| Crystal | Case | Method | Remark | Result |
|---|---|---|---|---|
| adsorbate-free (111) surface of CoSi2 with Si/Co/Si as its top three atomic layers | surface Si atom (bonded to H, 3 Co and 2 Si, and to Ge of the adsorbate; 0.1 Å below the adsorbate-free surface's top heavy atom) beside reacted GeH4 (split into GeH2 (on Co and Si) and 2 × H (on Si)), adsorption density 0.91 nm⁻² | PBEsol ΔSCF on r²SCAN+rVV10 geometries | its lab check passed, but had no case like this; other products may be lower | Fermi-referenced Si 2p3/2 XPS binding energy calibrated to a single measured peak 99.57 eV; Si 2p3/2 BE shift from the substrate signal 0.00 eV |
| bare C54-TiSi2(001) | surface Si atom (bonded to H, Si and 4 Ti; level with the adsorbate-free surface's top heavy atom) beside reacted H2S (split into SH (on Si and Ti) and H (on Si and Ti)), coverage 0.64 per nm² | RPBE ΔSCF on r²SCAN+rVV10 geometries | its lab check passed, but had no case like this; the thin slab distorts; the surface is metastable, as it has a lower form; other products may be lower | Fermi-referenced Si 2p3/2 XPS binding energy calibrated to a single measured peak 99.57 eV; Si 2p3/2 BE shift from the substrate signal 0.49 eV |
| H-covered Si(100)-p(2×1) with all dimers doubly occupied (one H per dimer Si) | surface Si atom (bonded to 3 Si, and to Ru of the adsorbate; 1.3 Å below the adsorbate-free surface's top heavy atom; one of 2 alike) beside the adsorbed product of the step Si-H* + RuCp2 → Si-Ru(C5H5)* + CpH, adsorption density 0.85 nm⁻² | r²SCAN ΔSCF on r²SCAN+rVV10 geometries | its lab check passed, but had no case like this; the product may have lower forms | Si 2p3/2 XPS peak position on a binding-energy scale zeroed at the adsorbate-free surface's vacuum level and calibrated with one measured line 103.55 eV; Si 2p3/2 BE shift from the substrate signal -0.30 eV; Si 2p3/2 BE shift from the substrate line (initial-state part only) -0.21 eV; final-state (screening) contribution to the Si 2p3/2 binding energy shift from the substrate line -0.09 eV |
| clean NiSi(010) surface (indexed in Pnma with b as the shortest axis) | surface Si atom (bonded to 4 Ni and Si, and to Cl of the adsorbate; 0.1 Å above the adsorbate-free surface's top heavy atom) beside reacted SiMe2Cl2 (split into C2H6ClSi (on Ni and Si) and Cl (on Si)), adsorption density 0.89 nm⁻² | RPBE ΔSCF on r²SCAN+rVV10 geometries | its lab check passed, but had no case like this; the thin slab distorts; the surface is metastable, as it has a lower form; other products may be lower | Fermi-referenced Si 2p3/2 XPS binding energy calibrated to a single measured peak 99.93 eV; Si 2p3/2 BE shift from the substrate signal 0.25 eV |
| amorphous SiO2 after drying, with 1.4 free OH/nm² and exposed, strained Si centers | surface Si atom (bonded to 3 O, and to C of the adsorbate; 1.4 Å below the adsorbate-free surface's top heavy atom) beside reacted InMe3 (split into C2H6In (on O) and CH3 (on Si)), adsorption density 0.69 nm⁻² | HSE06 ΔSCF on r²SCAN+rVV10 geometries | its lab check passed, but had no case like this; one small patch, and a learned potential made the glass; the surface is metastable, as it has a lower form; other products may be lower | Si 2p3/2 XPS peak position on a binding-energy scale zeroed at the adsorbate-free surface's vacuum level and calibrated with one measured line 108.50 eV; Si 2p3/2 BE shift from the substrate signal -0.35 eV |
| β-Si3N4(0001) surface with 6.0 NH2 and 6.0 NH groups per nm² | Si atom (in C2H9N2Si; bonded to H and 2 N, and to N of the surface) of the adsorbed product of the step N-SiH(NMe2)2* + NH3 → N-SiH(NH2)(NMe2)* + HNMe2 (earlier: SiH(NMe2)3 binds at N-H and loses NMe2 as HNMe2), adsorption density 0.67 nm⁻² | HSE06 ΔSCF on r²SCAN+rVV10 geometries | its lab check passed, but had no case like this; the product may have lower forms | Si 2p3/2 XPS peak position on a binding-energy scale zeroed at the adsorbate-free surface's vacuum level and calibrated with one measured line 105.12 eV; Si 2p3/2 BE shift from the substrate signal 0.44 eV |
| hydroxylated m-ZrO2(-111) at a bridging OH coverage of 4.5 nm⁻² | Si atom (bonded to 2 N and 2 C) of intact adsorbed SiMe2(NMe2)2, adsorption density 0.75 nm⁻² | HSE06 ΔSCF on r²SCAN+rVV10 geometries | its lab check passed, but had no case like this; a bond of the surface opens | Si 2p3/2 XPS peak position on a binding-energy scale zeroed at the adsorbate-free surface's vacuum level and calibrated with one measured line 106.31 eV |